Calculated properties

Crystal, Case, Theory, Remark, VBM depth below vacuum [eV]
PbSnCl4, sheet, GGA-PBEsol, -, 6.66
Ga4Te2SeS, two-dimensional structure, r²SCAN, doubtful, 5.33